| formula | symmetry | theory | result | measured |
|---|---|---|---|---|
| Ga3FeO6 | R3 | PBEsol | D<sub>calc</sub> 6.089 g/cm3; average nearest-neighbor distance ⟨d<sub>NN</sub>⟩ 1.933 angstrom; cell length a 5.023 angstrom; cell length c 13.52 angstrom; mean separation ⟨d⟩ between iron and its 6 closest neighbors 2.043 angstrom; mean separation ⟨d⟩ between gallium and its 6 closest neighbors 2.006 angstrom | - |
| cristobalite-type germanium dioxide | P4<sub>1</sub>2<sub>1</sub>2, No. 92 | r²SCAN | D<sub>calc</sub> 3.935 g/cm3; average nearest-neighbor distance ⟨d<sub>NN</sub>⟩ 1.745 angstrom; cell length a 4.983 angstrom; cell length c 7.113 angstrom; mean separation ⟨d⟩ between germanium and its 4 closest neighbors 1.745 angstrom | a = 4.99, c = 7.06 Å (α-cristobalite type); GeO2 (amorphous, glass): density 3.65 g/cm³ |
| Mg<sub>2</sub>Zn<sub>2</sub>Br<sub>3</sub>Cl<sub>5</sub> | P1, No. 1 | PBE+D3(BJ) | D<sub>calc</sub> 3.535 g/cm3; average nearest-neighbor distance ⟨d<sub>NN</sub>⟩ 2.517 angstrom; cell length a 6.368 angstrom; length of lattice vector b 7.294 angstrom; cell length c 7.315 angstrom; mean separation ⟨d⟩ between chlorine and its 3 closest neighbors 2.503 angstrom | - |
| BiClF<sub>2</sub> | P4/mmm, No. 123 | r²SCAN | D<sub>calc</sub> 4.245 g/cm3; average nearest-neighbor distance ⟨d<sub>NN</sub>⟩ 2.371 angstrom; mean separation ⟨d⟩ between fluorine and its 2 closest neighbors 2.257 angstrom; mean separation ⟨d⟩ between chlorine and its 2 closest neighbors 2.711 angstrom | - |
| HfNbMo<sub>2</sub>Co<sub>4</sub>Si<sub>4</sub> | Pm, No. 6 | PBE | D<sub>calc</sub> 8.491 g/cm3; average nearest-neighbor distance ⟨d<sub>NN</sub>⟩ 2.387 angstrom; cell length a 6.205 angstrom; length of lattice vector b 3.632 angstrom; cell length c 7.041 angstrom; angle β between the conventional lattice vectors a and c 90.37 deg | - |
| Cd2HgS3 | Cmc21 | r²SCAN | D<sub>calc</sub> 5.636 g/cm3; average nearest-neighbor distance ⟨d<sub>NN</sub>⟩ 2.547 angstrom; cell length a 12.51 angstrom; length of lattice vector b 7.227 angstrom; cell length c 6.798 angstrom; mean separation ⟨d⟩ between cadmium and its 4 closest neighbors 2.545 angstrom | - |
| ordered Hf<sub>0.25</sub>Ti<sub>0.75</sub>O<sub>2</sub> | I-42m, No. 121 | PBEsol | D<sub>calc</sub> 6.185 g/cm3; average nearest-neighbor distance ⟨d<sub>NN</sub>⟩ 1.900 angstrom; cell length a 4.843 angstrom; cell length c 10.31 angstrom; mean separation ⟨d⟩ between hafnium and its 4 closest neighbors 2.072 angstrom; mean separation ⟨d⟩ between titanium and its 4 closest neighbors 1.895 angstrom | - |
| Sr<sub>2</sub>AlIn<sub>3</sub>S<sub>8</sub> | Pm, No. 6 | PBE | D<sub>calc</sub> 3.639 g/cm3; average nearest-neighbor distance ⟨d<sub>NN</sub>⟩ 2.490 angstrom; cell length a 6.153 angstrom; length of lattice vector b 10.72 angstrom; cell length c 6.255 angstrom; angle β between the conventional lattice vectors a and c 117.3 deg | - |